Computed values

1. TbS (space group Pm-3m): r²SCAN (remark: 4f moments left out) magnetic moment 0.28 μB/atom
2. Ca2Al6O11 (space group Pnnm, no. 58): PBE0 magnetic moment 0.00 μB/atom